{"formula": "bare Cu(111)", "case": "inhibitor layer of butylsilane (bound by SiH3(nBu) → SiC4H11* + ½ H2), 1.48 nm² cell", "xc": "rev-vdW-DF2//r2SCAN+rVV10", "remark": "r2SCAN+rVV10 missed its lab check on layers' densities and losses; a denser layer of further products may form", "differential reaction energy per molecule between coverages of 5.4 and 6.1 nm⁻² [eV]": -0.94}
{"formula": "amorphous HfO2 with 6.7 OH per nm²", "case": "inhibitor layer of iodoethane (bound by EtI → C2H5* + I*), 1.19 nm² cell", "xc": "rev-vdW-DF2//r2SCAN+rVV10", "remark": "r2SCAN+rVV10 missed its lab check on layers' densities and losses; one patch of a glass that a learned potential made", "differential reaction energy per molecule between coverages of 0 and 0.8 nm⁻² [eV]": -1.13, "differential reaction energy per molecule between coverages of 0.8 and 1.7 nm⁻² [eV]": -1.03, "differential reaction energy per molecule between coverages of 1.7 and 2.5 nm⁻² [eV]": 0.02}
{"formula": "clean (0001) facet of Ru", "case": "inhibitor layer of N,N-dimethylaniline (bound by PhNMe2 → C8H10N* + ½ H2), simulation cell cross-section 1.57 nm²", "xc": "rev-vdW-DF2//r2SCAN+rVV10", "remark": "r2SCAN+rVV10 missed its lab check on layers' densities and losses", "differential reaction energy per molecule between coverages of 0 and 0.6 nm⁻² [eV]": -2.94, "differential reaction energy per molecule between coverages of 0.6 and 1.3 nm⁻² [eV]": -2.43, "differential reaction energy per molecule between coverages of 1.3 and 1.9 nm⁻² [eV]": -1.46, "differential reaction energy per molecule between coverages of 1.9 and 2.5 nm⁻² [eV]": 0.85}
{"formula": "clean (110) facet of W", "case": "inhibitor layer of (3-aminopropyl)triethoxysilane (bound by APTES → SiC7H18NO2* + C2H5O*), simulation cell cross-section 1.48 nm²", "xc": "optB88-vdW//r2SCAN+rVV10", "remark": "r2SCAN+rVV10 missed its lab check on layers' densities and losses", "differential reaction energy per molecule between coverages of 0 and 0.7 nm⁻² [eV]": -3.89, "differential reaction energy per molecule between coverages of 0.7 and 1.3 nm⁻² [eV]": -2.54, "differential reaction energy per molecule between coverages of 1.3 and 2 nm⁻² [eV]": 1.51}
{"formula": "a-SiO2 with a surface OH coverage of 4.1 per nm²", "case": "inhibitor layer of CF3COOH (bound by CF3COOH + OH* → C2O2F3* + H2O), simulation cell cross-section 1.45 nm²", "xc": "ωB97M-V//r2SCAN+rVV10", "remark": "r2SCAN+rVV10 missed its lab check on layers' densities and losses; one patch of a glass that a learned potential made; the slab has a lower form", "differential reaction energy per molecule between coverages of 0 and 0.7 nm⁻² [eV]": -0.08, "differential reaction energy per molecule between coverages of 0.7 and 1.4 nm⁻² [eV]": 0.20, "differential reaction energy per molecule between coverages of 1.4 and 2.1 nm⁻² [eV]": 0.05, "differential reaction energy per molecule between coverages of 2.1 and 2.8 nm⁻² [eV]": -0.01, "differential reaction energy per molecule between coverages of 2.8 and 3.4 nm⁻² [eV]": 0.21, "differential reaction energy per molecule between coverages of 3.4 and 4.1 nm⁻² [eV]": 0.76}
{"formula": "a-Al2O3 with a surface OH coverage of 7.2 per nm²", "case": "inhibitor layer of butylamine (bound by BuNH2 + OH* → C4H10N* + H2O), simulation cell cross-section 1.11 nm²", "xc": "r2SCAN+rVV10", "remark": "this method missed its lab check on layers' densities and losses; one patch of a glass that a learned potential made; some protons have moved; the full layer is unfavourable at 200 °C and 100 Pa; the slab has a lower form", "differential reaction energy per molecule between coverages of 2.7 and 3.6 nm⁻² [eV]": 0.32, "differential reaction energy per molecule between coverages of 3.6 and 4.5 nm⁻² [eV]": 0.60}
{"formula": "clean (110) facet of Mo", "case": "inhibitor layer of 1-octanethiol (bound by OctSH → C8H17S* + ½ H2), simulation cell cross-section 1.54 nm²", "xc": "optB88-vdW//r2SCAN+rVV10", "remark": "r2SCAN+rVV10 missed its lab check on layers' densities and losses", "differential reaction energy per molecule between coverages of 3.9 and 4.6 nm⁻² [eV]": -2.69, "differential reaction energy per molecule between coverages of 4.6 and 5.2 nm⁻² [eV]": -2.70, "differential reaction energy per molecule between coverages of 5.2 and 5.9 nm⁻² [eV]": -3.25, "differential reaction energy per molecule between coverages of 5.9 and 6.5 nm⁻² [eV]": 0.51}
{"formula": "clean TiN(100)", "case": "inhibitor layer of methanethiol (bound by MeSH → CH3S* + ½ H2), simulation cell cross-section 1.78 nm²", "xc": "RPBE//r2SCAN+rVV10", "remark": "r2SCAN+rVV10 missed its lab check on layers' densities and losses; its electronic state is in doubt", "differential reaction energy per molecule between coverages of 0 and 0.6 nm⁻² [eV]": -0.53, "differential reaction energy per molecule between coverages of 0.6 and 1.1 nm⁻² [eV]": -0.53, "differential reaction energy per molecule between coverages of 1.1 and 2.2 nm⁻² [eV]": -0.38, "differential reaction energy per molecule between coverages of 2.2 and 2.8 nm⁻² [eV]": -0.45, "differential reaction energy per molecule between coverages of 2.8 and 3.4 nm⁻² [eV]": -0.44, "differential reaction energy per molecule between coverages of 3.4 and 3.9 nm⁻² [eV]": -0.34}